Task: estimate the HSE06 ΔSCF on r2SCAN geometries result for a Zn atom (neighbours O at 2.00, 2.03, 2.05 and 2.23 Å; H at 1.79 Å; nearest metal In at 2.93 Å; 1.79 Å from the defect) at interstitial H (charge -1; as H on metal; nearest metals Zn at 1.8 Å, In at 1.9 Å, Zn at 2.5 Å, In at 3.4 Å and Zn at 3.5 Å) in amorphous InGaZnO4 (cooled at 3 K/ps) (remark: not checked against measurements; a learned potential made the glass; usually not the lowest form at this charge; includes a lasting rearrangement of the glass; without the cell's charged background, about 0.2 eV higher per unit of positive charge).
Answer: zinc 2p core-level binding energy minus its mean value in the film without defects 0.11 eV

Task: estimate the HSE06-D3(BJ)//r2SCAN+rVV10 result for the reaction HexSH → C6H13S* + H* (by S-H scission, opening one of the surface's Si-O bonds; HexSH = hexanethiol) on methylated amorphous SiO2 (a model of SiOCH), with 2.8 Si-CH3 and 1.4 OH per nm² (1.45 nm² cell) (remark: not checked against measurements; one patch of a glass that a learned potential made; the slab may have a lower form).
Answer: reaction energy from the separated reactants to the adsorbed products 0.77 eV

Q: What does r2SCAN+rVV10 give for the reaction C4H10O3P* + H2 → BuPO3H2 + H* at a full inhibitor layer of butylphosphonic acid (bound by BuPO3H2 + OH* → PC4H10O3* + H2O; 3.3 per nm²) on a-HfO2 (6.7 OH/nm²) (slab cell with a surface area of 1.19 nm²) (remark: one patch of a glass that a learned potential made)?
A: The lower limit of the transition-state imaginary frequency is 98 cm^-1 and the ΔZPE‡ relative to the separated reactants is 0.17 eV.